Within HSE, the Al_Hf-N_O complex in HfZrO4 (Pc) (ordered phase of the alloy, minimum-energy defect configuration at each q) (remark: the pair may not be bound; not checked against measurements) is found to have a lowest principal value of the defect elastic dipole, q = -2, Fermi energy at the valence-band maximum (expansion positive) of -4.6 eV, a middle principal elastic dipole moment at charge -2, Fermi level at VBM (sign convention: positive expands the crystal) of -1.5 eV and a largest eigenvalue of the defect force-dipole tensor at charge -2, with the Fermi level at the valence band edge (positive when the defect expands the lattice) of 8.0 eV.
Within HSE, B on Si's site next to C on Si's site in beta-Si3N4 (P63/m) (in its lowest form at each charge) (remark: the supercell may bias an open shell's anisotropy; not checked against measurements) is found to have a P_min (q = 0), lowest principal value of the elastic dipole tensor Pij (P > 0 for expansion) of -32.1 eV, an intermediate eigenvalue of the elastic dipole tensor in charge state 0 (positive for lattice expansion) of -20.7 eV and a P1 in the 0 charge state (elastic dipole principal values ordered P1 ≥ P2 ≥ P3, positive for dilatation of the crystal) of -4.5 eV.
Within DD-r2SCAN, the Si_Ge-v_Ge complex in rutile GeO2 (ground-state structure at each charge state q) (remark: the supercell may bias an open shell's anisotropy; not checked against measurements) is found to have a lowest principal value of the defect elastic dipole, q = -3, Fermi energy at the valence-band maximum (expansion positive) of -4.3 eV, a middle principal elastic dipole moment at charge -3, Fermi level at VBM (sign convention: positive expands the crystal) of 7.9 eV and a largest eigenvalue of the defect force-dipole tensor at charge -3, with the Fermi level at the valence band edge (positive when the defect expands the lattice) of 9.2 eV.
The O_i-O_i complex in ferroelectric orthorhombic HfO2 (ground-state structure at each charge state q) was studied in r²SCAN (remark: not checked against measurements), where its lowest principal value of the defect elastic dipole, q = -2, Fermi energy at the valence-band maximum (expansion positive) equals 6.4 eV, its middle principal elastic dipole moment at charge -2, Fermi level at VBM (sign convention: positive expands the crystal) equals 19.9 eV and its largest eigenvalue of the defect force-dipole tensor at charge -2, with the Fermi level at the valence band edge (positive when the defect expands the lattice) equals 33.6 eV.
The N_O-F_i complex in InGaZnO4 (P2/m) (cation-ordered cell, minimum-energy defect configuration for every charge state) was studied in r²SCAN (remark: the pair may not be bound; not checked against measurements), where its lowest principal value of the defect elastic dipole, q = -2, Fermi energy at the valence-band maximum (expansion positive) equals 2.3 eV, its middle principal elastic dipole moment at charge -2, Fermi level at VBM (sign convention: positive expands the crystal) equals 10.7 eV and its largest eigenvalue of the defect force-dipole tensor at charge -2, with the Fermi level at the valence band edge (positive when the defect expands the lattice) equals 15.1 eV.
Within r²SCAN, the Ge_Si-v_Si complex in diamond cubic Si (ground-state structure at each charge state q) is found to have a lowest principal value of the defect elastic dipole, q = +1, Fermi energy at the valence-band maximum (expansion positive) of -7.9 eV, a middle principal elastic dipole moment at charge +1, Fermi level at VBM (sign convention: positive expands the crystal) of -6.4 eV and a largest eigenvalue of the defect force-dipole tensor at charge +1, with the Fermi level at the valence band edge (positive when the defect expands the lattice) of 2.2 eV.
H_i in zinc-blende AlAs (in the lowest-energy configuration along its migration path) was studied in HSE (remark: not checked against measurements), where its lowest principal value of the defect elastic dipole, q = +1, Fermi energy at the valence-band maximum (expansion positive) equals 3.9 eV, its middle principal elastic dipole moment at charge +1, Fermi level at VBM (sign convention: positive expands the crystal) equals 3.9 eV and its largest eigenvalue of the defect force-dipole tensor at charge +1, with the Fermi level at the valence band edge (positive when the defect expands the lattice) equals 7.2 eV.
W_i in hexagonal GaN (ground-state structure at each charge state q) was studied in DD-r2SCAN (remark: not checked against measurements), where its lowest principal value of the defect elastic dipole, q = +2, Fermi energy at the valence-band maximum (expansion positive) equals 22.1 eV, its middle principal elastic dipole moment at charge +2, Fermi level at VBM (sign convention: positive expands the crystal) equals 27.3 eV and its largest eigenvalue of the defect force-dipole tensor at charge +2, with the Fermi level at the valence band edge (positive when the defect expands the lattice) equals 39.0 eV.
Within GGA-PBEsol, Cr on Ru's site in hcp Ru (P63/mmc) (remark: this method missed its lab check) is found to have a minimum principal component of the elastic dipole tensor (positive = expansive) of -4.0 eV, an intermediate eigenvalue of the elastic dipole tensor (positive for lattice expansion) of -3.9 eV and a maximum eigenvalue of the elastic dipole tensor Pij (positive = expansive) of -3.9 eV.
H_i in cubic In2O3 (in the lowest-energy configuration along its migration path) was studied in r²SCAN (remark: not checked against measurements), where its lowest principal value of the defect elastic dipole, q = +1, Fermi energy at the valence-band maximum (expansion positive) equals 2.9 eV, its middle principal elastic dipole moment at charge +1, Fermi level at VBM (sign convention: positive expands the crystal) equals 3.7 eV and its largest eigenvalue of the defect force-dipole tensor at charge +1, with the Fermi level at the valence band edge (positive when the defect expands the lattice) equals 5.3 eV.
Interstitial F in α-Al2O3 (R-3c) (in the lowest form on its migration path) was studied in GGA-PBEsol (remark: not checked against measurements), where its lowest principal value of the defect elastic dipole, q = -1, Fermi energy at the valence-band maximum (expansion positive) equals 2.0 eV, its middle principal elastic dipole moment at charge -1, Fermi level at VBM (sign convention: positive expands the crystal) equals 19.0 eV and its largest eigenvalue of the defect force-dipole tensor at charge -1, with the Fermi level at the valence band edge (positive when the defect expands the lattice) equals 19.0 eV.
Within RPBE, the Cu_Ir-v_Ir complex in fcc Ir (Fm-3m) (in the lowest-energy configuration along its migration path) (remark: a rival form or path lies close; the same calculation in PBEsol missed its lab check) is found to have a minimum principal component of the elastic dipole tensor (positive = expansive) of -14.5 eV, an intermediate eigenvalue of the elastic dipole tensor (positive for lattice expansion) of -13.5 eV and a maximum eigenvalue of the elastic dipole tensor Pij (positive = expansive) of -13.4 eV.
Within DD-r2SCAN, the N_O-v_O complex in cubic Y2O3 (ground-state structure at each charge state q) (remark: the supercell may bias an open shell's anisotropy; not checked against measurements) is found to have a P_min (q = 0), lowest principal value of the elastic dipole tensor Pij (P > 0 for expansion) of 1.6 eV, an intermediate eigenvalue of the elastic dipole tensor in charge state 0 (positive for lattice expansion) of 3.0 eV and a P1 in the 0 charge state (elastic dipole principal values ordered P1 ≥ P2 ≥ P3, positive for dilatation of the crystal) of 6.1 eV.
Interstitial Sn in Si2N2O (Cmc21) (in the lowest form on its migration path) was studied in GGA-PBEsol (remark: not checked against measurements), where its lowest principal value of the defect elastic dipole, q = +2, Fermi energy at the valence-band maximum (expansion positive) equals 0.3 eV, its middle principal elastic dipole moment at charge +2, Fermi level at VBM (sign convention: positive expands the crystal) equals 1.7 eV and its largest eigenvalue of the defect force-dipole tensor at charge +2, with the Fermi level at the valence band edge (positive when the defect expands the lattice) equals 8.7 eV.
F on C's site next to a vacancy of C in 4H-SiC (P63mc) (in its lowest form at each charge) was studied in HSE (remark: not checked against measurements), where its lowest principal value of the defect elastic dipole, q = -1, Fermi energy at the valence-band maximum (expansion positive) equals -3.6 eV, its middle principal elastic dipole moment at charge -1, Fermi level at VBM (sign convention: positive expands the crystal) equals 4.4 eV and its largest eigenvalue of the defect force-dipole tensor at charge -1, with the Fermi level at the valence band edge (positive when the defect expands the lattice) equals 14.6 eV.
A vacancy of Mg next to a vacancy of O in MgO (Fm-3m) (in its lowest form at each charge) was studied in DD-r2SCAN (remark: not checked against measurements), where its P_min (q = 0), lowest principal value of the elastic dipole tensor Pij (P > 0 for expansion) equals 0.5 eV, its intermediate eigenvalue of the elastic dipole tensor in charge state 0 (positive for lattice expansion) equals 6.3 eV and its P1 in the 0 charge state (elastic dipole principal values ordered P1 ≥ P2 ≥ P3, positive for dilatation of the crystal) equals 6.3 eV.
The Zr_Al-H_i complex in wurtzite AlN (P63mc) (ground-state structure at each charge state q) was studied in DD-r2SCAN (remark: the pair may not be bound; not checked against measurements), where its lowest principal value of the defect elastic dipole, q = +2, Fermi energy at the valence-band maximum (expansion positive) equals 9.9 eV, its middle principal elastic dipole moment at charge +2, Fermi level at VBM (sign convention: positive expands the crystal) equals 10.1 eV and its largest eigenvalue of the defect force-dipole tensor at charge +2, with the Fermi level at the valence band edge (positive when the defect expands the lattice) equals 22.2 eV.
Within r²SCAN, interstitial Ag in β-Ga2O3 (C2/m) (in the lowest form on its migration path) (remark: not checked against measurements) is found to have a lowest principal value of the defect elastic dipole, q = +1, Fermi energy at the valence-band maximum (expansion positive) of 13.4 eV, a middle principal elastic dipole moment at charge +1, Fermi level at VBM (sign convention: positive expands the crystal) of 17.3 eV and a largest eigenvalue of the defect force-dipole tensor at charge +1, with the Fermi level at the valence band edge (positive when the defect expands the lattice) of 25.1 eV.
The As_Si-N_O complex in α-quartz SiO2 (P3221) (ground-state structure at each charge state q) was studied in r²SCAN (remark: not checked against measurements), where its P_min (q = 0), lowest principal value of the elastic dipole tensor Pij (P > 0 for expansion) equals -1.7 eV, its intermediate eigenvalue of the elastic dipole tensor in charge state 0 (positive for lattice expansion) equals -0.5 eV and its P1 in the 0 charge state (elastic dipole principal values ordered P1 ≥ P2 ≥ P3, positive for dilatation of the crystal) equals 2.7 eV.
Li_Ni in MnP-type NiSi (Pnma) was studied in GGA-PBEsol (remark: not checked against measurements), where its minimum principal component of the elastic dipole tensor (positive = expansive) equals 2.2 eV, its intermediate eigenvalue of the elastic dipole tensor (positive for lattice expansion) equals 3.1 eV and its maximum eigenvalue of the elastic dipole tensor Pij (positive = expansive) equals 3.2 eV.
Within HSE, the v_O-H_i complex in zircon (ZrSiO4) (ground-state structure at each charge state q) (remark: not checked against measurements) is found to have a lowest principal value of the defect elastic dipole, q = -3, Fermi energy at the valence-band maximum (expansion positive) of 4.4 eV, a middle principal elastic dipole moment at charge -3, Fermi level at VBM (sign convention: positive expands the crystal) of 10.1 eV and a largest eigenvalue of the defect force-dipole tensor at charge -3, with the Fermi level at the valence band edge (positive when the defect expands the lattice) of 16.2 eV.
Within HSE, N_O in cuprite Cu2O (ground-state structure at each charge state q) (remark: the supercell may bias an open shell's anisotropy; not checked against measurements) is found to have a P_min (q = 0), lowest principal value of the elastic dipole tensor Pij (P > 0 for expansion) of -2.3 eV, an intermediate eigenvalue of the elastic dipole tensor in charge state 0 (positive for lattice expansion) of -0.7 eV and a P1 in the 0 charge state (elastic dipole principal values ordered P1 ≥ P2 ≥ P3, positive for dilatation of the crystal) of -0.6 eV.
Within DD-r2SCAN, the F_O-H_i complex in monoclinic ZrO2 (P21/c) (ground-state structure at each charge state q) (remark: not checked against measurements) is found to have a P_min (q = 0), lowest principal value of the elastic dipole tensor Pij (P > 0 for expansion) of -2.4 eV, an intermediate eigenvalue of the elastic dipole tensor in charge state 0 (positive for lattice expansion) of 1.2 eV and a P1 in the 0 charge state (elastic dipole principal values ordered P1 ≥ P2 ≥ P3, positive for dilatation of the crystal) of 5.4 eV.
Within HSE, Br_i in α-Ge (in the lowest-energy configuration along its migration path) (remark: the same calculation in r2SCAN missed its lab check) is found to have a lowest principal value of the defect elastic dipole, q = +1, Fermi energy at the valence-band maximum (expansion positive) of 6.2 eV, a middle principal elastic dipole moment at charge +1, Fermi level at VBM (sign convention: positive expands the crystal) of 8.2 eV and a largest eigenvalue of the defect force-dipole tensor at charge +1, with the Fermi level at the valence band edge (positive when the defect expands the lattice) of 28.4 eV.
Cd_Co in hcp Co (P63/mmc) was studied in GGA-PBEsol (remark: the same calculation in RPBE missed its lab check), where its minimum principal component of the elastic dipole tensor (positive = expansive) equals 11.7 eV, its intermediate eigenvalue of the elastic dipole tensor (positive for lattice expansion) equals 11.7 eV and its maximum eigenvalue of the elastic dipole tensor Pij (positive = expansive) equals 12.2 eV.
Ir_Ti in C54 TiSi2 was studied in RPBE (remark: not checked against measurements), where its minimum principal component of the elastic dipole tensor (positive = expansive) equals -5.5 eV, its intermediate eigenvalue of the elastic dipole tensor (positive for lattice expansion) equals -4.9 eV and its maximum eigenvalue of the elastic dipole tensor Pij (positive = expansive) equals -2.0 eV.
C_i in bcc W (in the lowest-energy configuration along its migration path) was studied in GGA-PBEsol (remark: this method missed its lab check), where its minimum principal component of the elastic dipole tensor (positive = expansive) equals 9.4 eV, its intermediate eigenvalue of the elastic dipole tensor (positive for lattice expansion) equals 9.4 eV and its maximum eigenvalue of the elastic dipole tensor Pij (positive = expansive) equals 30.0 eV.
O on S's site next to a vacancy of S in zinc-blende ZnS (F-43m) (in the lowest form on its migration path) was studied in GGA-PBEsol (remark: not checked against measurements), where its lowest principal value of the defect elastic dipole, q = +2, Fermi energy at the valence-band maximum (expansion positive) equals 0.4 eV, its middle principal elastic dipole moment at charge +2, Fermi level at VBM (sign convention: positive expands the crystal) equals 0.7 eV and its largest eigenvalue of the defect force-dipole tensor at charge +2, with the Fermi level at the valence band edge (positive when the defect expands the lattice) equals 3.5 eV.
The v_Ga-H_i complex in zinc-blende GaP (F-43m) (ground-state structure at each charge state q) was studied in DD-r2SCAN (remark: not checked against measurements), where its lowest principal value of the defect elastic dipole, q = -1, Fermi energy at the valence-band maximum (expansion positive) equals -5.5 eV, its middle principal elastic dipole moment at charge -1, Fermi level at VBM (sign convention: positive expands the crystal) equals -1.9 eV and its largest eigenvalue of the defect force-dipole tensor at charge -1, with the Fermi level at the valence band edge (positive when the defect expands the lattice) equals 0.0 eV.
A vacancy of La in rhombohedral LaAlO3 (R-3c) (in its lowest form at each charge) was studied in HSEsol (remark: rough, as the host's stress is far from linear; not checked against measurements), where its lowest principal value of the defect elastic dipole, q = -3, Fermi energy at the valence-band maximum (expansion positive) equals -1.7 eV, its middle principal elastic dipole moment at charge -3, Fermi level at VBM (sign convention: positive expands the crystal) equals -1.7 eV and its largest eigenvalue of the defect force-dipole tensor at charge -3, with the Fermi level at the valence band edge (positive when the defect expands the lattice) equals 4.2 eV.
O_i in cubic diamond (C) (ground-state structure at each charge state q) was studied in HSE, where its P_min (q = 0), lowest principal value of the elastic dipole tensor Pij (P > 0 for expansion) equals 7.1 eV, its intermediate eigenvalue of the elastic dipole tensor in charge state 0 (positive for lattice expansion) equals 10.3 eV and its P1 in the 0 charge state (elastic dipole principal values ordered P1 ≥ P2 ≥ P3, positive for dilatation of the crystal) equals 67.3 eV.
The v_O-v_O complex in cubic Sc2O3 (Ia-3) (ground-state structure at each charge state q) was studied in DD-r2SCAN (remark: not checked against measurements), where its P_min (q = 0), lowest principal value of the elastic dipole tensor Pij (P > 0 for expansion) equals -1.2 eV, its intermediate eigenvalue of the elastic dipole tensor in charge state 0 (positive for lattice expansion) equals -0.4 eV and its P1 in the 0 charge state (elastic dipole principal values ordered P1 ≥ P2 ≥ P3, positive for dilatation of the crystal) equals 1.6 eV.